Relaxed structures from a DFT study of interstitial P in Zn2SnO4 (P4122)

They can include metastable forms and reference structures, such as a clean host or a free molecule. Learned potentials proposed many of the starting structures, and made any amorphous part.

A periodic cell (O64PSn16Zn32, charge +5), relaxed in r2SCAN with forces of up to 0.28 eV/Å left:
113
Lattice="6.133 6.133 -8.6148 6.133 -6.133 -8.6148 -6.133 6.133 -8.6148" pbc="T T T"
Zn 4.769 6.151 -23.693
O 4.555 3.179 -21.649
O 4.588 6.075 -21.608
Sn 3.09 4.707 -21.536
Zn 6.151 4.775 -21.548
O 7.73 3.288 -21.421
Zn 4.564 7.634 -20.445
O 6.183 4.6 -19.455
O 6.247 1.549 -19.387
O 9.034 1.576 -19.351
Sn 7.557 3.121 -19.363
O 2.903 4.595 -19.444
O 2.952 1.57 -19.319
O 2.857 7.632 -19.245
Zn 4.589 4.575 -18.337
O 1.58 2.83 -17.358
Sn 3.119 1.368 -17.256
O 7.712 2.942 -17.319
O 1.49 8.949 -17.281
O 4.636 0.059 -17.172
O 7.726 0.101 -17.238
O 10.715 0.099 -17.178
Zn 0.033 1.35 -17.21
Zn 6.15 1.411 -17.236
Sn 9.214 1.468 -17.246
O 4.541 2.949 -17.15
O 4.478 6.191 -17.186
Sn 3.112 7.664 -17.21
O 1.546 6.195 -16.381
Zn 2.055 4.24 -16.305
Zn 7.636 4.592 -16.209
O 3.223 1.616 -15.174
O 9.343 1.56 -15.174
O 3.372 7.784 -15.191
Zn 4.773 0.019 -15.076
O 6.116 1.55 -15.15
O -0.039 1.667 -15.131
Sn -1.509 3.028 -15.076
Sn 4.796 3.038 -15.078
Zn 4.837 6.16 -15.101
O -0.108 7.462 -15.073
Sn -1.486 9.274 -15.081
O 3.253 -1.558 -14.982
O 6.132 -1.511 -14.982
O 9.35 -1.526 -14.992
O 3.336 4.524 -14.968
O 6.104 4.592 -14.99
O 0.019 4.859 -15.03
P 0.764 6.216 -15.028
O -0.041 10.66 -15.028
Zn 1.585 1.569 -14.022
Zn 7.709 1.553 -14.026
O 1.558 6.213 -13.695
Zn 2.564 7.939 -13.47
O 4.626 -0.058 -12.974
O -1.589 3.197 -13.026
O 4.597 3.198 -12.992
O -1.599 6.029 -13.019
O 4.418 6.157 -12.986
Zn 6.167 -1.359 -12.92
Sn 3.09 -1.349 -12.903
O 7.735 -0.054 -12.923
O 1.572 -0.004 -12.874
O 1.501 3.346 -12.877
Sn 3.121 4.621 -12.935
Zn 6.121 4.788 -12.915
O 7.701 -2.899 -12.847
O 7.706 3.175 -12.823
Zn -0.179 4.634 -12.752
Zn 4.568 1.545 -11.876
Zn -1.534 7.676 -11.857
Zn 7.525 0.029 -10.953
O 2.86 4.669 -10.909
Sn 7.589 -3.07 -10.8
O 2.936 -1.527 -10.836
O 6.243 -1.524 -10.772
Zn 1.367 0.028 -10.792
Sn 1.414 3.096 -10.77
Sn 7.545 3.069 -10.768
O -3.209 4.512 -10.824
O 0.071 4.633 -10.814
O 6.172 4.566 -10.836
O 6.234 -4.573 -10.681
O 6.206 1.527 -10.746
O 0.046 1.606 -10.726
O 2.931 1.663 -10.726
Zn 1.375 6.134 -10.591
Zn 4.579 -1.506 -9.7
Zn -1.564 4.608 -9.679
Zn 4.569 4.651 -9.705
Zn 5.956 1.512 -8.807
O 1.552 0.091 -8.689
Sn 3.001 1.503 -8.668
O 1.576 3.003 -8.722
O -4.536 6.153 -8.661
Zn -0.021 1.376 -8.648
O -1.548 2.975 -8.564
O 4.559 -3.141 -8.51
O 4.534 0.132 -8.526
O 4.556 2.965 -8.521
Zn -4.532 4.571 -7.496
Zn 1.583 4.627 -7.519
O -0.006 1.591 -6.563
O 3.156 1.681 -6.569
Zn 4.196 0.023 -6.464
Sn -1.316 3.14 -6.493
O 3.157 -1.634 -6.369
Zn 1.515 1.588 -5.348
O -1.684 3.126 -4.408
Sn 3.001 -1.462 -4.267
O 1.548 -0.051 -4.247
Zn -1.474 1.567 -3.121
Zn 1.397 -0.008 -2.129

A periodic cell (O64PSn16Zn32, charge +2, atomic moments summing to 0.7 μB), relaxed in r2SCAN with forces of up to 0.30 eV/Å left:
113
Lattice="6.133 6.133 -8.6148 6.133 -6.133 -8.6148 -6.133 6.133 -8.6148" pbc="T T T"
Zn 4.806 6.099 -23.687
O 4.556 3.169 -21.59
O 4.571 6.034 -21.591
Sn 3.071 4.673 -21.524
Zn 6.137 4.72 -21.515
O 7.731 3.156 -21.424
Zn 4.594 7.637 -20.49
O 2.932 4.544 -19.458
Sn 7.582 3.029 -19.374
O 6.205 4.523 -19.414
O 9.11 1.587 -19.304
O 2.952 7.679 -19.3
O 6.215 1.521 -19.248
O 2.954 1.568 -19.227
Zn 4.582 4.552 -18.306
O 1.514 0.097 -17.255
O 7.764 2.917 -17.291
O 1.546 2.987 -17.296
O 1.545 6.161 -17.276
O 1.61 9.045 -17.304
O 10.757 0.026 -17.158
Sn 9.299 1.428 -17.242
Sn 2.957 1.523 -17.159
O 4.581 6.145 -17.158
Zn 0.007 7.507 -17.223
Sn 3.046 7.484 -17.219
Zn 6.275 1.594 -17.134
O 4.573 2.857 -17.125
O 4.055 -0.177 -16.787
Zn 1.554 4.594 -16.106
O 9.339 1.558 -15.164
O -0.061 1.548 -15.105
O 6.016 1.562 -15.081
O 3.15 1.69 -15.1
Sn 4.712 3.144 -15.061
Zn -1.385 6.112 -15.069
Zn 4.813 6.164 -15.067
O -0.034 7.652 -15.122
O 3.214 7.689 -15.147
O 9.401 -1.61 -14.966
Sn -1.434 3.036 -15.039
O -0.062 4.544 -15.004
O 3.234 4.6 -14.991
O 6.116 4.592 -15.025
Sn -1.383 9.15 -15.043
O -0.023 10.66 -14.986
O 3.185 -1.612 -14.89
Zn 4.491 0.233 -14.725
Zn 7.707 1.544 -13.99
Zn 1.57 7.669 -13.996
Zn 1.5 1.536 -13.941
O 4.668 -2.865 -13.029
O -1.593 3.178 -12.984
O 4.602 3.224 -12.996
Zn 0.057 4.773 -12.997
O -1.555 6.061 -12.964
O 4.619 6.093 -12.988
O 7.659 -0.117 -12.913
O 1.681 3.183 -12.881
Sn 3.114 4.726 -12.916
Zn 6.167 4.754 -12.895
O 1.616 6.084 -12.851
O 7.682 -2.912 -12.841
Sn 3.049 -1.484 -12.841
O 1.574 -0.089 -12.826
O 4.563 -0.087 -12.837
O 7.718 3.191 -12.837
Zn 6.108 -1.377 -12.736
Zn 4.607 1.621 -11.787
Zn -1.534 7.652 -11.805
O 0.163 4.487 -11.017
O -3.169 4.506 -10.864
O 2.992 4.526 -10.857
Sn 7.582 -3.075 -10.759
O 2.941 -1.62 -10.8
Zn 7.543 -0.01 -10.753
Sn 1.527 3.008 -10.841
Sn 7.587 3.04 -10.761
O 6.241 4.558 -10.808
Zn 1.436 6.106 -10.775
O 6.214 -4.562 -10.712
O 6.213 -1.571 -10.746
Zn 1.368 -0.032 -10.735
O 2.966 1.522 -10.676
O 6.222 1.544 -10.701
O 0.071 1.575 -10.721
Zn -1.469 4.011 -10.106
Zn 4.63 4.553 -9.685
Zn 4.59 -1.562 -9.634
O 1.609 2.902 -8.751
O 1.57 0.059 -8.662
O 1.753 6.14 -8.707
Zn 6.12 -4.744 -8.61
Zn 0.006 1.355 -8.619
Sn 3.089 1.411 -8.597
O 4.597 -3.209 -8.504
O 4.581 0.05 -8.536
O -1.6 2.802 -8.544
O 4.565 2.917 -8.507
P -0.617 5.463 -8.43
Zn 1.912 4.495 -7.687
Zn 1.599 -1.545 -7.533
Zn -4.566 4.582 -7.546
O -0.198 4.761 -7.012
O 3.209 1.575 -6.531
O -0.036 1.666 -6.515
Sn -1.497 3.056 -6.47
O 3.224 -1.589 -6.38
Zn 1.58 1.548 -5.362
Sn 3.072 -1.438 -4.322
O 1.59 -0.055 -4.22
Zn -1.514 1.557 -3.238
Zn 1.401 -0.004 -2.117

A periodic cell (O64PSn16Zn32, charge +1), relaxed in r2SCAN with forces of up to 0.27 eV/Å left:
113
Lattice="6.133 6.133 -8.6148 6.133 -6.133 -8.6148 -6.133 6.133 -8.6148" pbc="T T T"
Zn 4.778 6.14 -23.647
O 4.552 3.209 -21.564
O 4.551 6.066 -21.595
Zn 6.131 4.778 -21.533
O 7.687 3.252 -21.449
Zn 4.52 7.67 -20.467
O 2.895 4.548 -19.46
Sn 7.562 3.148 -19.369
O 6.171 4.604 -19.415
O 2.894 1.571 -19.292
O 6.134 1.657 -19.325
O 9.076 1.774 -19.293
O 2.901 7.695 -19.303
Zn 4.536 4.595 -18.311
O 1.573 0.05 -17.265
Zn 6.033 1.53 -17.27
Sn 9.264 1.456 -17.29
O 7.653 2.809 -17.288
O 1.556 2.925 -17.326
O 1.559 6.199 -17.294
O 1.564 9.072 -17.317
O 4.607 0.103 -17.191
Sn 3.048 1.431 -17.224
Zn 0.064 1.465 -17.179
O 4.541 6.199 -17.172
Zn -0.006 7.458 -17.201
Sn 3.054 7.588 -17.236
O 10.835 0.173 -17.078
O 4.511 2.954 -17.147
Zn 1.502 4.585 -16.191
Zn 7.675 4.513 -16.124
O 9.284 1.541 -15.219
O 3.194 1.583 -15.153
O 6.068 1.554 -15.174
O 3.182 7.741 -15.179
Zn 4.736 0.013 -15.076
O -0.059 1.594 -15.066
Sn -1.482 3.041 -15.075
Sn 4.683 3.055 -15.058
O 3.174 4.529 -15.085
Zn -1.385 6.101 -15.062
Zn 4.779 6.125 -15.124
O -0.064 7.648 -15.076
O 3.203 -1.549 -14.99
O 6.037 -1.55 -14.997
O -0.096 4.523 -15.043
O 6.057 4.531 -15.025
Sn -1.425 9.123 -14.99
O -0.081 10.668 -15.034
Zn 1.563 1.599 -13.964
Zn 7.667 1.553 -14.006
Zn 1.561 7.787 -14.047
Sn 3.003 4.78 -13.075
O 1.449 6.083 -13.087
O 4.558 6.113 -13.121
O 4.525 -2.905 -13
O 4.552 -0.014 -12.973
O -1.635 3.171 -13.01
O 4.482 3.259 -12.983
Zn -0.067 4.667 -12.996
O -1.607 6.056 -12.972
O 7.7 -2.935 -12.853
Sn 3.061 -1.391 -12.92
Zn 6.099 -1.355 -12.902
Sn 9.184 -1.436 -12.904
O 7.688 -0.062 -12.88
O 1.548 -0.027 -12.864
Zn 6.075 4.768 -12.903
O 7.664 3.194 -12.847
O 1.589 3.263 -12.781
Zn -1.648 7.675 -11.865
Zn 4.553 7.661 -11.878
Zn 4.514 1.583 -11.802
Zn 1.057 6.27 -11.152
O 3.074 5.481 -11.139
O -3.245 4.542 -10.853
O -0.086 4.627 -10.905
Sn 7.529 -3.076 -10.791
O 6.174 -1.565 -10.831
O 2.908 -1.507 -10.848
Zn 1.388 0.028 -10.763
Zn 7.482 0 -10.77
Sn 7.548 3.04 -10.779
O 6.204 4.559 -10.781
O 6.164 -4.574 -10.725
O -0.013 1.539 -10.697
O 6.162 1.559 -10.719
Sn 1.267 3.052 -10.699
O 2.882 1.579 -10.63
P 2.831 4.673 -9.804
Zn 4.562 -1.553 -9.71
Zn -1.632 4.598 -9.683
Zn 5.017 4.514 -9.274
O 1.933 5.76 -8.919
O 1.557 -0.037 -8.656
Sn 3.049 1.354 -8.572
O 4.545 -3.169 -8.528
O 4.555 0.001 -8.53
Zn 0.003 1.29 -8.545
O 1.479 2.724 -8.498
O -1.597 2.954 -8.529
O 4.655 2.757 -8.413
Zn -4.565 4.568 -7.515
Zn 1.538 4.284 -7.309
O 3.196 1.521 -6.492
O -0.091 1.576 -6.472
Sn -1.461 3.066 -6.452
O 3.168 -1.615 -6.362
O 3.224 4.503 -6.354
Zn 1.531 1.524 -5.368
Sn 3.021 -1.439 -4.299
O 1.518 -0.076 -4.234
Zn 1.36 0.003 -2.141

A periodic cell (O64PSn16Zn32, charge +1), relaxed in r2SCAN with forces of up to 0.33 eV/Å left:
113
Lattice="6.133 6.133 -8.6148 6.133 -6.133 -8.6148 -6.133 6.133 -8.6148" pbc="T T T"
Zn 4.803 6.209 -23.671
O 6.104 4.638 -23.633
O 4.607 3.266 -21.598
O 4.615 6.116 -21.595
Sn 3.11 4.742 -21.531
Zn 6.166 4.784 -21.502
O 7.721 3.226 -21.44
O 3.009 4.518 -19.487
Sn 7.599 3.068 -19.371
O 6.242 4.578 -19.415
O 2.967 1.527 -19.304
O 9.069 1.544 -19.305
O 6.22 1.573 -19.323
O 2.981 7.741 -19.318
Zn 4.618 4.583 -18.298
O 1.596 2.891 -17.38
O 1.823 6.058 -17.4
O 7.673 0.048 -17.274
O 1.567 0.056 -17.284
O 7.74 2.922 -17.308
Sn 3.132 7.551 -17.255
O 1.584 9.028 -17.294
O 10.71 0.012 -17.163
O 4.577 0.068 -17.156
Sn 3.077 1.422 -17.228
Zn 6.136 1.404 -17.226
Sn 9.188 1.367 -17.217
O 4.629 6.185 -17.159
O 4.558 2.928 -17.134
Zn 0.08 7.708 -17.122
Zn 1.817 4.492 -16.284
O -0.219 4.812 -15.621
O 3.204 1.586 -15.159
O 3.191 7.694 -15.173
Zn 4.742 0 -15.071
O 6.088 1.544 -15.126
O 9.355 1.568 -15.146
O -0.035 1.695 -15.133
Sn 4.731 3.046 -15.06
Sn -1.49 3.11 -15.134
Zn 4.798 6.114 -15.082
Sn -1.436 9.315 -15.051
O 3.202 -1.573 -14.995
O 9.356 -1.49 -14.99
O 3.235 4.533 -14.982
O 6.098 4.546 -15.006
O -0.112 7.784 -14.979
Zn -1.583 6.414 -14.745
Zn 1.572 1.574 -13.985
Zn 7.706 1.567 -14.007
Zn 1.581 7.716 -13.968
O -1.457 3.287 -13.052
O 4.526 -2.951 -13.001
Zn 6.195 -1.359 -13.02
O 4.577 -0.053 -12.978
O 4.542 3.194 -12.995
O 4.561 6.051 -12.985
O 7.822 -2.945 -12.899
Sn 3.078 -1.422 -12.927
O 7.747 -0.029 -12.871
Sn -3.088 4.657 -12.862
Sn 3.06 4.693 -12.928
Zn 6.131 4.73 -12.914
O 1.518 6.036 -12.911
O -1.583 6.061 -12.851
O 1.597 -0.028 -12.834
O 1.547 3.241 -12.842
O 7.717 3.175 -12.81
Zn -0.036 4.769 -12.748
Zn -1.515 1.594 -11.869
Zn 4.584 7.659 -11.867
Zn 4.581 1.548 -11.827
Zn -1.527 7.773 -11.807
O 6.311 -1.649 -11.071
Sn 7.659 -3.117 -10.857
O 2.98 -1.611 -10.861
O 2.93 4.565 -10.856
Zn 7.524 -0.023 -10.783
Sn 7.577 3.034 -10.763
Sn 1.452 3.08 -10.762
O -3.196 4.527 -10.813
O 6.2 4.536 -10.812
Zn 1.4 6.147 -10.759
O 6.209 -4.563 -10.742
Zn 1.395 0.016 -10.729
O 6.211 1.548 -10.716
O 0.077 1.6 -10.727
O 0.075 4.583 -10.749
O 2.951 1.59 -10.602
Zn 4.699 -1.997 -10.019
Zn 4.58 4.562 -9.701
Zn -1.556 4.586 -9.643
O 1.455 0.134 -8.654
O 1.544 3.003 -8.685
Zn 6.133 -4.77 -8.631
O 4.539 -3.356 -8.565
Zn -0.04 1.437 -8.623
P 5.443 -0.527 -8.46
Sn 2.954 1.523 -8.516
O -1.573 2.936 -8.512
O 4.55 2.904 -8.5
O 3.902 -0.203 -8.084
Zn 1.578 -1.523 -7.568
Zn -4.558 4.583 -7.538
Zn 1.551 4.606 -7.491
O -0.075 1.571 -6.491
O 3.142 1.741 -6.459
Sn -1.46 3.052 -6.438
O -0.078 4.557 -6.406
O 3.126 -1.659 -6.265
Zn 1.497 1.542 -5.331
O 1.565 -0.084 -4.221
Zn 1.363 -0.026 -2.133

A periodic cell (O64PSn16Zn32, atomic moments summing to 0.7 μB), relaxed in r2SCAN with forces of up to 0.16 eV/Å left:
113
Lattice="6.133 6.133 -8.6148 6.133 -6.133 -8.6148 -6.133 6.133 -8.6148" pbc="T T T"
Zn 4.771 6.136 -23.687
O 6.078 4.569 -23.631
O 4.561 3.202 -21.6
O 4.572 6.066 -21.594
Zn 6.138 4.757 -21.535
O 7.693 3.201 -21.442
Zn 4.568 7.664 -20.467
O 2.916 4.589 -19.465
Sn 7.593 3.086 -19.386
O 6.211 4.58 -19.437
O 6.231 1.601 -19.27
O 9.096 1.62 -19.297
O 2.859 1.677 -19.331
O 2.914 7.692 -19.306
Zn 4.58 4.568 -18.346
O 1.589 0.097 -17.258
O 7.824 0.114 -17.282
O 1.56 2.992 -17.306
O 7.781 2.989 -17.304
O 1.505 6.167 -17.294
O 1.577 9.038 -17.315
O 10.756 0.076 -17.165
Zn 0.027 1.392 -17.21
Sn 3.028 1.539 -17.25
Sn 9.295 1.479 -17.244
O 4.537 6.112 -17.165
Sn 3.027 7.477 -17.223
Zn 6.296 1.581 -17.102
O 4.604 2.926 -17.132
Zn 1.545 10.698 -16.17
Zn 1.545 4.596 -16.122
O 9.377 1.598 -15.161
O 3.22 1.655 -15.181
O 3.201 7.676 -15.153
O -0.044 1.585 -15.119
Sn -1.417 3.081 -15.052
Sn 4.705 3.189 -15.069
Zn -1.394 6.16 -15.064
O -0.058 7.701 -15.122
Sn -1.425 9.202 -15.054
O 9.363 -1.569 -14.993
O 6.158 1.784 -15.027
O -0.062 4.592 -14.994
O 3.189 4.603 -14.973
O 6.085 4.66 -15.009
Zn 4.738 6.182 -15.04
Zn 4.761 0.287 -14.794
Zn 1.563 1.563 -13.998
Zn 7.778 1.596 -13.951
Zn 1.566 7.705 -13.998
O 4.548 -2.931 -13.014
O -1.595 3.203 -12.992
O 4.552 3.241 -12.997
O -1.572 6.09 -12.953
Sn 3.058 -1.467 -12.935
Zn 6.141 -1.413 -12.924
Sn 9.2 -1.439 -12.923
O 1.588 -0.06 -12.884
O 4.555 -0.053 -12.918
O 7.707 -0.05 -12.88
O 1.627 3.199 -12.857
Sn 3.069 4.734 -12.893
Zn 0.016 4.793 -12.947
Zn 6.14 4.786 -12.897
O 4.574 6.088 -12.946
O 7.723 -2.922 -12.823
O 7.702 3.237 -12.829
O 1.576 6.105 -12.837
Zn 4.57 1.611 -11.825
Zn -1.554 7.677 -11.765
O 2.94 -1.561 -10.861
O -3.217 4.501 -10.875
O 0.103 4.529 -10.935
Sn 7.529 -3.02 -10.774
O 6.165 -1.532 -10.841
Zn 1.403 0.004 -10.785
Zn 7.501 0.017 -10.803
Sn 1.469 3.043 -10.795
Sn 7.554 3.058 -10.764
O 2.941 4.559 -10.832
O 6.21 4.587 -10.798
O 6.181 -4.541 -10.689
O 0.067 1.565 -10.734
O 2.944 1.568 -10.682
O 6.179 1.573 -10.717
Zn 1.362 6.14 -10.722
Zn -1.53 4.155 -9.958
Zn 4.569 -1.521 -9.685
Zn 4.59 4.594 -9.673
O -1.803 6.296 -9.34
O 1.577 0.069 -8.683
O 1.589 2.93 -8.727
Zn -0.019 1.303 -8.622
Zn 6.117 1.4 -8.611
Sn 3.063 1.455 -8.601
O -1.593 2.724 -8.567
O 4.603 -3.157 -8.513
O 4.556 0.079 -8.548
O 4.559 2.94 -8.518
P -0.923 5.537 -8.17
Zn 1.596 4.568 -7.568
Zn 1.569 -1.508 -7.515
O -0.063 1.547 -6.523
O 3.198 1.593 -6.534
Sn -1.426 3.068 -6.491
O 3.218 -1.558 -6.373
O -3.003 4.438 -6.356
O 0.109 4.38 -6.277
Zn 1.536 1.588 -5.375
Sn 3.06 -1.414 -4.314
O 1.572 -0.035 -4.234
Zn -1.544 1.581 -3.232
Zn 1.394 0.033 -2.143

A periodic cell (O64PSn16Zn32, atomic moments summing to 0.6 μB), relaxed in r2SCAN with forces of up to 0.15 eV/Å left:
113
Lattice="6.133 6.133 -8.6148 6.133 -6.133 -8.6148 -6.133 6.133 -8.6148" pbc="T T T"
P 6.791 4.386 -23.281
O 4.392 3.154 -21.628
O 4.428 6.132 -21.576
O 7.992 3.112 -21.412
Zn 6.025 5.046 -21.304
O 6.183 1.591 -19.37
Sn 7.581 3.07 -19.417
O 2.902 4.547 -19.422
O 6.18 4.568 -19.42
O 2.922 1.592 -19.28
O 9.044 1.575 -19.299
O 2.914 7.688 -19.278
Zn 4.545 4.566 -18.277
O 1.618 0.063 -17.316
O 7.659 0.081 -17.304
Zn 6.114 1.405 -17.265
Sn 9.149 1.474 -17.25
O 1.57 2.911 -17.263
O 7.672 2.95 -17.335
O 1.63 9.06 -17.332
O 4.572 0.06 -17.19
O 10.609 0.114 -17.245
Zn -0.021 1.287 -17.185
Sn 3.088 1.456 -17.219
O 1.546 6.213 -17.224
O 4.561 6.184 -17.168
Sn 3.071 7.559 -17.209
O 4.569 2.936 -17.127
Zn 1.555 4.571 -16.132
Zn 7.666 4.559 -16.125
O -0.567 10.73 -15.724
O 3.207 1.583 -15.153
O 9.279 1.594 -15.161
Zn 4.895 -0.016 -15.059
Zn 10.641 0.039 -15.071
O -0.11 1.497 -15.095
O 6.085 1.579 -15.132
Sn -1.437 3.048 -15.059
Zn -1.405 6.086 -15.077
Zn 4.735 6.113 -15.062
O -0.169 7.704 -15.109
O 3.228 7.735 -15.148
Sn 4.69 3.056 -15.045
O -0.068 4.543 -15.01
O 3.205 4.556 -14.977
O 6.062 4.554 -14.989
O 9.198 -1.594 -14.942
O 3.507 -1.497 -14.946
Zn 1.562 1.544 -14
Zn 7.664 1.543 -13.96
Zn 1.532 7.712 -14.038
O 4.66 -2.925 -12.959
O -1.593 3.204 -12.999
O 4.542 3.207 -12.98
O -1.591 6.061 -12.975
O 4.556 6.075 -12.957
Sn 9.121 -1.454 -12.875
Sn 3.172 -1.404 -12.863
Zn 6.153 -1.399 -12.874
O 4.656 -0.033 -12.913
Sn 3.051 4.711 -12.905
Zn 6.098 4.741 -12.877
Zn -0.005 4.766 -12.924
O 1.549 6.083 -12.891
O 7.656 -2.956 -12.772
O 7.668 -0.048 -12.806
O 1.566 3.21 -12.849
O 7.696 3.192 -12.82
O 1.726 0.038 -12.74
Zn -1.602 1.615 -11.804
Zn 4.571 1.574 -11.805
Zn -1.589 7.679 -11.848
Zn 4.564 7.693 -11.82
O 2.944 -1.568 -10.799
Sn 7.558 3.048 -10.761
Sn 1.425 3.056 -10.784
O -3.201 4.532 -10.84
O 2.912 4.547 -10.841
O 6.179 4.546 -10.78
O 0.06 4.566 -10.836
Zn 1.373 6.143 -10.784
O 6.176 -4.591 -10.664
Sn 7.533 -3.083 -10.708
O 6.191 -1.569 -10.749
Zn 1.436 0 -10.722
Zn 7.483 -0.004 -10.709
O 0.045 1.55 -10.731
O 2.914 1.574 -10.674
O 6.176 1.568 -10.655
Zn -1.531 4.569 -9.7
Zn 4.577 -1.58 -9.636
Zn 4.568 4.548 -9.617
O 1.511 0.018 -8.669
O 1.528 2.894 -8.716
Zn -0.026 1.378 -8.631
Sn 3.009 1.368 -8.621
Zn 6.091 1.395 -8.573
O 4.535 -3.21 -8.495
O 4.535 0.03 -8.526
O 4.432 2.837 -8.538
O -1.574 2.937 -8.508
Zn -4.037 4.585 -7.753
Zn 1.537 4.571 -7.616
O -0.049 1.505 -6.512
O 3.069 1.483 -6.54
O 3.184 -1.602 -6.362
Sn -1.336 3.043 -6.417
Sn 4.457 2.974 -6.443
O 0.053 4.529 -6.376
Zn 1.496 1.536 -5.307
Sn 3.05 -1.445 -4.296
O 1.541 -0.088 -4.209
Zn 1.366 -0.01 -2.143

A periodic cell (O64PSn16Zn32, charge +1), relaxed in r2SCAN with forces of up to 0.14 eV/Å left:
113
Lattice="6.133 6.133 -8.6148 6.133 -6.133 -8.6148 -6.133 6.133 -8.6148" pbc="T T T"
Zn 4.862 6.141 -23.702
O 4.582 3.166 -21.639
Zn 6.345 4.499 -21.599
Sn 3.109 4.628 -21.524
O 4.887 5.871 -21.539
O 7.846 3.131 -21.447
Zn 3.55 8.211 -20.835
P 4.901 6.697 -20.048
O 2.924 4.532 -19.479
Sn 7.678 2.971 -19.368
O 6.353 4.453 -19.44
O 6.253 1.512 -19.314
O 9.133 1.511 -19.256
O 2.935 1.596 -19.303
O 2.603 7.781 -19.113
Zn 4.648 4.729 -18.381
O 7.742 0.04 -17.251
O 1.594 0.103 -17.261
O 1.588 2.947 -17.303
O 7.77 2.894 -17.282
O 4.585 0.081 -17.197
Zn 0.038 1.418 -17.204
Zn 6.157 1.388 -17.24
Sn 9.241 1.415 -17.175
Sn 3.102 1.481 -17.24
O 4.579 2.992 -17.171
O 1.541 6.201 -17.222
O 1.501 9.136 -17.202
O 10.748 0.065 -17.145
O 4.55 6.246 -17.06
Sn 3.008 7.602 -17.136
Zn 7.689 4.56 -16.154
Zn 1.576 4.577 -16.142
O 3.241 1.598 -15.169
O 6.076 1.585 -15.159
Zn 4.77 0.01 -15.103
O -0.043 1.609 -15.094
O 9.41 1.586 -15.088
Sn -1.403 3.141 -15.094
Sn 4.711 3.103 -15.1
Zn -1.389 6.166 -15.078
O -0.062 7.705 -15.128
O 3.212 7.762 -15.105
Sn -1.422 9.203 -15.104
O 3.275 -1.557 -14.995
O 6.125 -1.553 -15.032
O 9.389 -1.536 -14.967
O -0.044 4.632 -15.041
O 3.21 4.568 -14.98
O 6.103 4.579 -14.98
Zn 4.729 6.151 -15.029
O -0.029 10.684 -15.027
Zn 7.655 1.531 -14.074
Zn 1.596 1.511 -13.993
Zn 1.558 7.652 -14
O -1.547 3.476 -13.072
O 4.646 -2.926 -13.012
O 4.652 -0.043 -12.99
O 4.587 3.235 -13.015
O 4.522 6.098 -12.969
O -1.583 6.188 -12.981
Sn 3.185 -1.454 -12.919
Zn 6.211 -1.347 -12.941
O 1.668 -0.13 -12.898
O 7.842 -0.025 -12.863
O 1.598 3.18 -12.867
Sn 3.055 4.689 -12.922
Zn -0.013 4.844 -12.923
Zn 6.079 4.825 -12.921
O 7.715 -2.915 -12.84
O 7.917 3.094 -12.755
O 1.564 6.065 -12.84
Zn 4.547 1.579 -11.88
Zn -1.519 7.728 -11.784
O 0.167 1.314 -10.983
O 3.043 -1.642 -10.852
O 2.903 4.521 -10.851
Sn 7.572 -3.04 -10.754
O 6.219 -1.521 -10.828
Sn 1.416 3.021 -10.834
O 0.039 4.499 -10.82
O -3.252 4.594 -10.85
O 6.121 4.673 -10.849
O 6.203 -4.531 -10.696
Zn 1.595 -0.153 -10.746
Zn 7.457 0.054 -10.736
O 2.904 1.553 -10.698
O 6.078 1.633 -10.676
Zn 1.395 6.065 -10.718
Sn 7.412 3.175 -10.64
Zn 4.638 -1.545 -9.66
Zn -1.588 4.581 -9.692
Zn 4.515 4.61 -9.678
O 1.489 2.865 -8.76
O 1.562 0.049 -8.68
O 4.548 0.075 -8.553
Sn 3.057 1.442 -8.621
Zn 6.116 1.363 -8.597
O 4.581 -3.199 -8.519
Zn 0.016 1.326 -8.502
O -1.571 2.913 -8.549
O 4.499 2.962 -8.541
Zn 1.589 4.542 -7.554
Zn -4.524 4.64 -7.499
O 3.179 1.621 -6.562
O -0.047 1.572 -6.476
Sn -1.391 3.086 -6.472
O 3.183 -1.517 -6.396
Zn 1.566 1.6 -5.378
Sn 3.036 -1.279 -4.328
O 1.495 -0.016 -4.242
Zn -1.526 1.57 -3.228
Zn 1.395 0.056 -2.118
